First-principles data

W2MnCr3 [Amm2] | MS1 | density of states N(E) averaged over approximately E$_{F}$ ± 0.2 eV 0.803 states/eV per atom
hexagonal YAgSi [P$\bar{6}$m2] | OFR2 | density of states N(E) averaged over approximately E$_{F}$ ± 0.2 eV 0.477 states/eV per atom | average v$_{F}$ 5.748 10⁵ m/s